Computed values

At the r²SCAN+U level, FePd2O6 in P2 shows a density of 6.25 g/cm³, an energy relative to the most stable decomposition products of 102 meV/atom and an electronic DOS g(E_F) of 0.12 per eV per atom.
According to DFT (r2SCAN), Ta4TiAs3P2 in P6_3/mmc, hexagonal has a density of 10.55 g/cm³, an energy relative to the most stable decomposition products of 23 meV/atom, a cohesive energy E_c of 6.04 eV per atom and an electronic DOS g(E_F) of 0.26 per eV per atom.
According to DFT (r2SCAN), KTaF6 in Fm-3m has a density of 2.94 g/cm³ and a cohesive energy E_c of 5.26 eV per atom.
According to DFT (r2SCAN), VMn6LaO12 in R-3, rhombohedral has a density of 5.67 g/cm³, an energy relative to the most stable decomposition products of 54 meV/atom, a cohesive energy E_c of 5.49 eV per atom and an electronic DOS g(E_F) of 0.13 per eV per atom.
At the DFT (r2SCAN) level, Au2Ac in P6/mmm, hexagonal shows a density of 13.04 g/cm³, an energy relative to the most stable decomposition products of -63 meV/atom, a cohesive energy E_c of 4.38 eV per atom and an electronic DOS g(E_F) of 0.56 per eV per atom.
At the DFT (r2SCAN) level, rubidium hexafluorobismuthate in R-3, rhombohedral shows a density of 3.23 g/cm³ and a cohesive energy E_c of 3.40 eV per atom.
According to DFT (r2SCAN), Fe4SrBaO8 in Cmc2_1, orthorhombic has a density of 4.67 g/cm³, an energy relative to the most stable decomposition products of 13 meV/atom and a cohesive energy E_c of 5.40 eV per atom.
At the DFT (r2SCAN) level, Ba2OsH6 in Fm-3m shows a density of 5.98 g/cm³ and a cohesive energy E_c of 3.56 eV per atom.
According to DFT (r2SCAN), CuBa2NaO4 in P4/mmm, tetragonal has a density of 5.54 g/cm³, an energy relative to the most stable decomposition products of 28 meV/atom and a cohesive energy E_c of 4.54 eV per atom.
At the DFT (PBE) level, W2ErB2 in C2/c, monoclinic shows a density of 12.35 g/cm³, an energy relative to the most stable decomposition products of 320 meV/atom and an electronic DOS g(E_F) of 0.41 per eV per atom.
At the DFT (r2SCAN) level, Ba2Al5 in Cmcm shows a density of 3.41 g/cm³, a cohesive energy E_c of 3.39 eV per atom and an electronic DOS g(E_F) of 0.433 per eV per atom.
According to DFT (PBE), BeSrN3 in P4/mbm, tetragonal has a density of 3.41 g/cm³, an energy relative to the most stable decomposition products of 32 meV/atom, a cohesive energy E_c of 4.87 eV per atom and an electronic DOS g(E_F) of 0.33 per eV per atom.
According to DFT (r2SCAN), Ge2RuI6 in C2/m has a density of 5.13 g/cm³, an energy relative to the most stable decomposition products of 50 meV/atom and a cohesive energy E_c of 2.65 eV per atom.
According to DFT (r2SCAN), NaC2N3 in R32, rhombohedral has a density of 1.95 g/cm³, an energy relative to the most stable decomposition products of 58 meV/atom and a cohesive energy E_c of 5.30 eV per atom.
At the r²SCAN+rVV10 level, VSnRbSe4 in P2_1, monoclinic shows a density of 4.47 g/cm³, an energy relative to the most stable decomposition products of 75 meV/atom and a cohesive energy E_c of 3.71 eV per atom.
At the DFT (r2SCAN) level, Mn3O2(SO4)2 in P-1 shows a density of 3.62 g/cm³ and a cohesive energy E_c of 4.65 eV per atom.
According to r²SCAN+U, alpha-FeSO4 in Cmcm has a density of 3.62 g/cm³. As measured, it has a density of 3.65 g/cm³ (α, CrVO4 type, powder, X-ray density).
According to DFT (PBE), Mo5Si3C Nowotny phase has a density of 7.91 g/cm³, an energy relative to the most stable decomposition products of 35 meV/atom, a cohesive energy E_c of 6.22 eV per atom and an electronic DOS g(E_F) of 0.54 per eV per atom.
According to DFT (r2SCAN), RuNbAs in F-43m, cubic has a density of 8.54 g/cm³, an energy relative to the most stable decomposition products of -74 meV/atom and a cohesive energy E_c of 5.80 eV per atom.
At the r²SCAN+rVV10 level, PtRb2 in P6_3/mmc, hexagonal shows a density of 6.28 g/cm³, an energy relative to the most stable decomposition products of 148 meV/atom and a cohesive energy E_c of 2.56 eV per atom.
According to DFT (PBE), Al2Ag2Ba in I4/mmm, tetragonal has a density of 5.55 g/cm³, an energy relative to the most stable decomposition products of 67 meV/atom, a cohesive energy E_c of 2.99 eV per atom and an electronic DOS g(E_F) of 0.55 per eV per atom.
According to r²SCAN+rVV10, Sr3Ir2O9 in Cm has a density of 7.49 g/cm³, an energy relative to the most stable decomposition products of -8 meV/atom and a cohesive energy E_c of 5.28 eV per atom.
At the DFT (PBE) level, Al2PdLi in Fm-3m, cubic shows a density of 4.88 g/cm³, an energy relative to the most stable decomposition products of -82 meV/atom, a cohesive energy E_c of 3.68 eV per atom and an electronic DOS g(E_F) of 0.23 per eV per atom.
At the r²SCAN+rVV10 level, SnMgTl2Te4 in I-42m, tetragonal shows a density of 6.76 g/cm³ and a cohesive energy E_c of 3.01 eV per atom.